Computed values

r²SCAN run on tetragonal zirconia finished: conduction-band effective mass = 0.84 m_e